First-principles data

beta-Ga$_2$O$_3$, S$_{O}$-V$_{O}$ complex, charge +1, spin 1/2, on the O site with 3 Ga at a mean 1.91 Å and the O site with 3 Ga at a mean 1.91 Å, about C1 symmetry, nucleus: O with 3 Ga at 1.84 to 1.95 Å, 1.86 Å from the atom with the most spin | hybrid DFT (HSE06) (remark: this charge is never the stable one) | net p spin on the atom (in its PAW sphere) 0.052 electrons
α-Al$_2$O$_3$ (space group R$\bar{3}$c, No. 167), Zn$_{Al}$-V$_{Al}$ complex, charge -2, spin 1, about C1 symmetry, nucleus: O with 3 Al at 1.87 to 1.93 Å, with the most spin | hybrid DFT (HSE06) | net p spin on the atom (in its PAW sphere) 0.645 electrons